Calculated properties

a-InGaZnO4 functionalized with OH at 6.9 groups/nm², surface In atom (bonded to 4 O, and to Cl of the adsorbate; 1.3 Å below the adsorbate-free surface's top heavy atom) beside reacted HCl (split into Cl (on In) and H (on O)), surface coverage 0.86 nm⁻² by r2SCAN ΔSCF on r2SCAN+rVV10 geometries (remark: its lab check passed, but had no case like this; one small patch, and a learned potential made the glass; the surface is metastable, as it has a lower form; other products may be lower) → core-level In 3d5/2 binding-energy shift (relative to the substrate's own line) 0.66 eV, initial-state part of the In 3d5/2 shift (relative to the substrate's own line) 0.42 eV, final-state (screening) part of the In 3d5/2 shift (relative to the substrate's own line) 0.24 eV
Si-terminated bare CoSi2(111) surface (outermost trilayer Si-Co-Si), In atom (in Cl2In; bonded to 2 Cl, and to Co and 2 Si of the surface) of reacted InCl3 (split into Cl2In (on Co and Si) and Cl (on Co and Si)), surface coverage 0.91 nm⁻² by RPBE ΔSCF on r2SCAN+rVV10 geometries (remark: not checked against measurements; other products may be lower) → core-level In 3d5/2 binding-energy shift (relative to In bonded to 3 Cl in gaseous InCl3, after adding the adsorbate-free surface's work function) -3.44 eV
clean InP(110), surface In atom (bonded to 3 P, and to O of the adsorbate; 0.5 Å below the adsorbate-free surface's top heavy atom) beside intact adsorbed acetylacetone (enol), surface coverage 0.68 nm⁻² by r2SCAN ΔSCF on r2SCAN+rVV10 geometries (remark: its lab check passed, but had no case like this) → core-level In 3d5/2 binding-energy shift (relative to the substrate's own line) 0.16 eV, initial-state part of the In 3d5/2 shift (relative to the substrate's own line) -0.10 eV, final-state (screening) part of the In 3d5/2 shift (relative to the substrate's own line) 0.26 eV
OH/H-terminated Si0.5Ge0.5(100) (OH on Si and H on Ge of each dimer, alternating sides along the row), In atom (in C2H6In; bonded to 2 C, and to O and Ge of the surface) of reacted InMe3 (split into C2H6In (on Ge and O) and CH3 (on Si)), surface coverage 0.82 nm⁻² by r2SCAN ΔSCF on r2SCAN+rVV10 geometries (remark: not checked against measurements; one random arrangement of the alloy; other products may be lower) → core-level In 3d5/2 binding-energy shift (relative to In bonded to 3 C in gaseous InMe3) -1.67 eV, initial-state part of the In 3d5/2 shift (relative to In bonded to 3 C in gaseous InMe3) 0.41 eV, final-state (screening) part of the In 3d5/2 shift (relative to In bonded to 3 C in gaseous InMe3) -2.08 eV
amorphous SiO2 with 4.1 OH per nm², In atom (bonded to 3 C, and to O of the surface) of intact adsorbed InMe3, coverage 0.69 per nm² by r2SCAN ΔSCF on r2SCAN+rVV10 geometries (remark: not checked against measurements; one small patch, and a learned potential made the glass; the surface is metastable, as it has a lower form) → core-level In 3d5/2 binding-energy shift (relative to In bonded to 3 C in gaseous InMe3) -0.81 eV, initial-state part of the In 3d5/2 shift (relative to In bonded to 3 C in gaseous InMe3) -0.08 eV, final-state (screening) part of the In 3d5/2 shift (relative to In bonded to 3 C in gaseous InMe3) -0.73 eV
uncovered (111) face of In2O3 in its bixbyite form, surface In atom (bonded to 6 O; 1.1 Å below the surface's top heavy atom; one of 3 alike) by r2SCAN ΔSCF on r2SCAN+rVV10 geometries → core-level In 3d5/2 binding-energy shift (relative to the substrate's own line) -0.18 eV, initial-state part of the In 3d5/2 shift (relative to the substrate's own line) -0.30 eV, final-state (screening) part of the In 3d5/2 shift (relative to the substrate's own line) 0.12 eV
Si(100)-(2×1):H,OH with one of each on every dimer and all OH along the same edge of the row, In atom (bonded to 3 C, and to O of the surface) of intact adsorbed InMe3, surface coverage 0.85 nm⁻² by r2SCAN ΔSCF on r2SCAN+rVV10 geometries (remark: not checked against measurements) → core-level In 3d5/2 binding-energy shift (relative to In bonded to 3 C in gaseous InMe3) -2.08 eV, initial-state part of the In 3d5/2 shift (relative to In bonded to 3 C in gaseous InMe3) -0.72 eV, final-state (screening) part of the In 3d5/2 shift (relative to In bonded to 3 C in gaseous InMe3) -1.36 eV
gaseous isopropoxodimethylindium (InMe2(OiPr)), In atom (bonded to O and 2 C), isolated-molecule calculation by HSE06 ΔSCF on r2SCAN+rVV10 geometries (remark: its lab check passed, but lacked some of these elements) → core-level In 3d5/2 binding-energy shift (relative to In bonded to 3 C in gaseous InMe3) 0.26 eV
gaseous (cyclopentadienyl)indium (InCp), In atom (bonded to 5 C), isolated-molecule calculation by RPBE ΔSCF on r2SCAN+rVV10 geometries (remark: its lab check passed, but lacked some of these elements) → core-level In 3d5/2 binding-energy shift (relative to In bonded to 3 C in gaseous InMe3) 0.13 eV
a-Si3N4 with 4.3 NH2/nm² and 4.3 NH/nm², In atom (in C2H6In; bonded to 2 C, and to 2 N of the surface) of reacted InMe3 (split into C2H6In (on N) and CH3 (on Si)), surface coverage 0.86 nm⁻² by HSE06 ΔSCF on r2SCAN+rVV10 geometries (remark: not checked against measurements; one small patch, and a learned potential made the glass; the surface is metastable, as it has a lower form; other products may be lower) → core-level In 3d5/2 binding-energy shift (relative to In bonded to 3 C in gaseous InMe3) -1.42 eV
gaseous indium trichloride (InCl3), In atom (bonded to 3 Cl), isolated-molecule calculation by RPBE ΔSCF on r2SCAN+rVV10 geometries (remark: its lab check passed, but lacked some of these elements) → core-level In 3d5/2 binding-energy shift (relative to In bonded to 3 C in gaseous InMe3) 2.66 eV
clean W(110) surface, In atom (in CH3In; bonded to C, and to 4 W of the surface) of reacted InMe3 (split into CH3In (on W) and 2 × CH3 (on W)), surface coverage 0.88 nm⁻² by PBEsol ΔSCF on r2SCAN+rVV10 geometries (remark: not checked against measurements; other products may be lower) → core-level In 3d5/2 binding-energy shift (relative to In bonded to 3 C in gaseous InMe3, after adding the adsorbate-free surface's work function) -2.05 eV